Simulation summary

freestanding ZrO2 membrane with (001) faces and 6 cation layers, derived from the polar oIII polymorph (Pca2_1), polar axis c, 1×2 cell, with 1 × (OH⁻ added on the positive face and H⁺ added on the negative face) per 53 Å² cell | r2SCAN+rVV10 (remark: not checked against measurements; includes the effect of the field from its faces' net charge) | surface excess stress per side of the slab, parallel to the 5.06 Å cell axis (negative if compressive): -1.35 N/m | excess stress per surface transverse to the 5.06 Å cell edge (positive values tensile): 2.91 N/m | magnitude of the excess shear force per unit length per face along the 5.06 Å cell edge: 0.35 N/m